DFT results

We ran GGA-PBEsol on monoclinic Ba₄PI₂Br₃ (space group Cm, monoclinic) and found that its bulk modulus K is 16 GPa.
We ran GGA-PBEsol on tetragonal Au₈PtNi (space group P4/m, tetragonal) and found that its bulk modulus K is 189 GPa.
When trigonal Ni₂ZrLaGe₂ (space group P3̄m1, trigonal) is calculated with SevenNet-0 (machine-learned potential), the bulk modulus K is 108 GPa.
When cubic RhMo₃ (space group Pm3̄n, cubic) is calculated with PET-OMAD-S (machine-learned potential), the bulk modulus K is 262 GPa.